Computed values

A P atom occupying a Te lattice site (P_Te) (site 1 of 4) in PtSTe in Pm, no. 6 (site fraction 1/8) was studied in HSE06+D3(BJ), where its density of states within about 0.4 eV of the Fermi energy equals 0.150 states/eV per atom.

Zr6NO in R-3, no. 148 was studied in HSE06, where its density of states within about 0.4 eV of the Fermi energy equals 0.456 states/eV per atom.